First-principles data

Within r²SCAN+rVV10, EtNH2 adsorbed on Si(100)-(2×1), with one OH and one H on each dimer, and every OH on the same side of the row (coverage 0.85 per nm², intact) (remark: not checked against measurements) is found to have an E_ads (negative for stable adsorption) of -0.85 eV.

Within HSE06-D3//r²SCAN+rVV10, SiMe3(OMe) adsorbed on dried amorphous SiO2, with strained, exposed Si and 1.4 free OH per nm² (molecular adsorption, coverage 0.69 nm⁻²) (remark: the same calculation in r2SCAN+rVV10 missed its lab check; one small patch, and a learned potential made the glass; the surface is metastable, as it has a lower form) is found to have an E_ads (negative for stable adsorption) of -1.53 eV.

Ti(NMe2)4 adsorbed on hydroxylated anatase TiO2(001), with 4.7 terminal OH per nm² (coverage 0.78 per nm², intact) was studied in rev-vdW-DF2//r²SCAN+rVV10 (remark: not checked against measurements; the real surface's reconstruction is left out; at best metastable, as a reacted form is lower in r2SCAN+rVV10), where its E_ads (negative for stable adsorption) equals -0.87 eV.

H2S adsorbate on a clean NiO(100) substrate (molecular adsorption, coverage 0.73 nm⁻²) was studied in r²SCAN+rVV10 (remark: not checked against measurements; no Hubbard U), where its E_ads (negative for stable adsorption) equals -0.68 eV.

Ti(OMe)4 adsorbed on hydroxylated α-Al2O3(0001), with 15.3 bridging OH per nm² (coverage 0.73 per nm², intact) was studied in HSE06-D3//r²SCAN+rVV10 (remark: not checked against measurements; counts from the monomer, though the vapour can be largely dimers), where its E_ads (negative for stable adsorption) equals -1.44 eV.

TiCpCl3 adsorbed on Si-terminated C54-TiSi2(111) precovered with 8.8 Cl per nm² (in-plane cell area 1.36 nm²) was studied in rev-vdW-DF2 (remark: this method missed its lab check on clean surfaces; the surface itself rearranges; the layer rearranges into a lower form than its reference; the search may have missed a lower arrangement of the layer; may include a further rebuilding of the surface), where its adsorption energy (negative values indicate binding) equals -0.61 eV and its E_ads − E_ads(clean surface), positive if weaker equals -0.02 eV.

H2S on F/H-terminated AlN(10-10) (one F atop every surface Al, one H atop every surface N) (molecular adsorption, coverage 1.08 nm⁻²) was studied in rev-vdW-DF2//r²SCAN+rVV10 (remark: not checked against measurements), where its E_ads (negative for stable adsorption) equals -0.42 eV.

Within r²SCAN+rVV10//rev-vdW-DF2, cyclic CH2CH2CH2CH2CH2 adsorbed on Si-terminated CoSi2(111) (remark: the same calculation in rev-vdW-DF2 missed its lab check) is found to have an adsorption energy (negative values indicate binding) of -0.41 eV and a formation energy ΔEf with respect to gaseous CH4 and H2 of 3.52 eV.